Simulation summary

crystal & space group & system & theory & density of states within about 0.4 eV of the Fermi level [states/eV per atom] & spin polarisation near the Fermi level [%] & net spin moment of the cell [μB] & largest spin moment on one atom [μB] \\
\hline
Sc₁₀In₃Sb₃ & P6̄2m, hexagonal & Ti atom occupying a Sc lattice site (next to 3 In, 3 Sb and 2 Sc), 1 out of 20 & r2SCAN meta-GGA & 0.696 & 3.79 & 3.847 & 1.271 \\
Fe₂Pt₅Ni₇ & P4/mmm, tetragonal & Zn atom occupying a Ni lattice site (site 3 of 4), 14.3% Zn doping & DFT-LDA & 1.293 & -33.96 & 10.1 & 2.712 \\